DFT results

| formula | case | method | remark | shortest bond length Si-Ni [Å] | longest bond length Si-Ni [Å] | bond length Si-Si [Å] | bond length Si-Cl (to the adsorbate) [Å] |
|---|---|---|---|---|---|---|---|
| NiSi(010) (clean surface, Pnma indexing, b = shortest axis) | surface Si atom (bonded to 4 Ni and Si, and to Cl of the adsorbate; level with the adsorbate-free surface's top heavy atom) beside intact adsorbed BCl3, adsorption density 0.89 nm⁻² | r2SCAN+rVV10 | the thin slab distorts; the surface is metastable, as it has a lower form; at best metastable, as a reacted form is lower | 2.26 | 2.38 | 2.46 | 2.29 |